First-principles data

| Crystal | System | Method | Remark | Result |
|---|---|---|---|---|
| gaseous MgEt(NH2) | name: amido(ethyl)magnesium | r2SCAN-D4//ωB97X-D3(BJ) | not checked against measurements | vertical ionization energy 7.97 eV; adiabatic ionization potential 7.76 eV; EA (adiabatic) 0.31 eV; VDE (anion) 0.72 eV |
| gaseous AlHCl2 | name: dichlorohydridoaluminium | PBE0-D3(BJ)//ωB97X-D3(BJ) | - | vertical ionization energy 11.48 eV; adiabatic ionization potential 10.93 eV |
| gaseous BMe2(NCO) | name: (isocyanato)dimethylborane | r2SCAN-D4//ωB97X-D3(BJ) | not checked against measurements | vertical ionization energy 9.94 eV; adiabatic ionization potential 9.54 eV |
| gaseous TaO(OMe)2 | name: dimethoxooxotantalum | CCSD(T)//ωB97X-D3(BJ) | not checked against measurements | vertical ionization energy 7.69 eV; adiabatic ionization potential 7.23 eV; EA_vert 0.96 eV; EA (adiabatic) 1.11 eV; VDE (anion) 1.19 eV |
| gaseous SiCl(NH2) | name: amidochlorosilicon | PBE0-D3(BJ)//ωB97X-D3(BJ) | not checked against measurements | vertical ionization energy 9.37 eV; adiabatic ionization potential 8.83 eV; EA (adiabatic) 0.29 eV; VDE (anion) 1.20 eV |
| gaseous Ru(acac) | name: (acetylacetonato)ruthenium | PBE0-D3(BJ)//ωB97X-D3(BJ) | not checked against measurements; a ground state's spin is unsure | vertical ionization energy 6.47 eV; adiabatic ionization potential 6.40 eV; EA_vert 0.33 eV; EA (adiabatic) 0.69 eV |
| gaseous C2N2 | name: cyanogen | B2GP-PLYP-D3(BJ)//ωB97X-D3(BJ) | - | vertical ionization energy 13.66 eV; adiabatic ionization potential 13.40 eV; EA (adiabatic) 0.30 eV |
| gaseous Ge(allyl)Me3 | name: (allyl)trimethylgermane | B2GP-PLYP-D3(BJ)//ωB97X-D3(BJ) | not checked against measurements | vertical ionization energy 8.72 eV; adiabatic ionization potential 7.95 eV |
| gaseous AgCl(N2) | name: chloro(dinitrogen)silver | ωB97M-V//ωB97X-D3(BJ) | not checked against measurements | vertical ionization energy 9.77 eV; adiabatic ionization potential 9.68 eV; adiabatic electron affinity EA_ad (anion fragments into a weakly bound complex) 1.03 eV; anion vertical detachment energy (anion consists of loosely bound fragments) 1.56 eV |
| gaseous B(SiCl3)Cl2 | name: dichloro(trichlorosilyl)borane | B2GP-PLYP-D3(BJ)//ωB97X-D3(BJ) | not checked against measurements | vertical ionization energy 10.65 eV; adiabatic ionization potential 9.85 eV; EA_vert 0.99 eV; EA (adiabatic) 1.52 eV; VDE (anion) 2.00 eV |
| gaseous TiCl2(OEt) | name: dichloro(ethoxo)titanium | r2SCAN-D4//ωB97X-D3(BJ) | not checked against measurements | vertical ionization energy 7.99 eV; adiabatic ionization potential 7.74 eV; EA_vert 0.77 eV; EA (adiabatic) 1.13 eV; VDE (anion) 1.57 eV |
| gaseous Ga(acac) | name: (acetylacetonato)gallium | PBE0-D3(BJ)//ωB97X-D3(BJ) | not checked against measurements | vertical ionization energy 8.44 eV; adiabatic ionization potential 7.82 eV; EA (adiabatic) 0.29 eV; VDE (anion) 0.65 eV |